* NbHfO4 (No. 12): DFT (r2SCAN) mean distance from the Nb site to its 6 nearest neighbours 2.068 Å